- tetragonal MoVN [P4/nmm, tetragonal], in the TaMoN lattice: HISS+SOC theoretical band gap Eg 0.00 eV
- rhombohedral Al4Mo [R-3m, rhombohedral]: AM05 V/N 15.8 A^3/atom